Calculated properties

trigonal Mn$_2$Sb$_2$O$_7$ (space group No. 144), (10$\bar{1}$3) surface by r2SCAN+U => surface energy σ 1.24 J/m^2
tetragonal In$_4$GeTe$_5$ (space group No. 87), (001) surface by r2SCAN+rVV10 => surface energy σ 0.39 J/m^2
rhombohedral HfTiN$_2$ (space group No. 166), (10$\bar{1}$4) surface by DFT-r2SCAN => surface energy σ 1.56 J/m^2
rhombohedral Y$_2$Mg$_2$Zn$_{15}$ (space group No. 166), (10$\bar{1}$4) surface by DFT-r2SCAN => surface energy σ 1.14 J/m^2
hexagonal Lu$_3$HfPt$_4$Sn$_4$ (space group No. 189), (10$\bar{1}$3) surface by DFT-r2SCAN => surface energy σ 1.31 J/m^2
tetragonal Zn$_2$SnSiAs$_4$ (space group No. 82), (100) surface by DFT-r2SCAN => surface energy σ 0.79 J/m^2
trigonal Pt$_2$Cu (space group No. 164), (0001) surface by r2SCAN+rVV10 => surface energy σ 1.52 J/m^2
vaterite LuBO$_3$ (space group No. 15), (31$\bar{1}$) surface by DFT-r2SCAN => surface energy σ 0.98 J/m^2
monoclinic PtHfS$_4$ (space group No. 10), (001) surface by r2SCAN+rVV10 => surface energy σ 0.14 J/m^2
orthorhombic MgSe$_2$ (space group No. 58), (010) surface by DFT-r2SCAN => surface energy σ 0.44 J/m^2
triclinic Cs$_{16}$NaLi$_7$Ta$_8$O$_{32}$ (space group No. 1), (10$\bar{1}$) surface by DFT-r2SCAN => surface energy σ 0.22 J/m^2
tetragonal Fe$_3$Ni (space group No. 123), (112) surface by DFT-r2SCAN => surface energy σ 2.56 J/m^2
orthorhombic AlF$_3$ (space group No. 63), (110) surface by DFT-r2SCAN (remark: may be polar) => surface energy σ 2.76 J/m^2
hexagonal CaGaC$_3$ (space group No. 191), (0001) surface by DFT-r2SCAN => surface energy σ 0.56 J/m^2
Ga3Al2As5 (space group C2), (30-1) surface by DFT-r2SCAN => surface energy σ 0.77 J/m^2
(C2H6)(CH4)(HCl)2(PCl2F) (space group P1), (010) surface by r2SCAN+rVV10 => surface energy σ 0.07 J/m^2
tetragonal Zr$_8$N$_7$ (space group No. 123), (001) surface by DFT-r2SCAN => surface energy σ 1.57 J/m^2
tetragonal YCoNiSi$_2$ (space group No. 119), (104) surface by DFT-PBEsol => surface energy σ 1.89 J/m^2
orthorhombic LiMgMn$_2$GeAs (space group No. 25), (101) surface by DFT-r2SCAN => surface energy σ 0.68 J/m^2
monoclinic LiGe$_2$Br$_5$ (space group No. 8), (31$\bar{1}$) surface by r2SCAN+rVV10 => surface energy σ 0.14 J/m^2
rhombohedral LaGaO$_3$ (space group No. 167), (11$\bar{2}$0) surface by DFT-r2SCAN => surface energy σ 1.19 J/m^2
trigonal NiAs$_2$O$_6$ (space group No. 162), (10$\bar{1}$2) surface by r2SCAN+U => surface energy σ 0.92 J/m^2
trigonal Sr$_3$LaAgMn$_2$O$_9$ (space group No. 150), (10$\bar{1}$1) surface by DFT-r2SCAN (remark: may be polar) => surface energy σ 1.25 J/m^2
tetragonal LiBiSe$_2$ (space group No. 92), (100) surface by DFT-r2SCAN => surface energy σ 0.20 J/m^2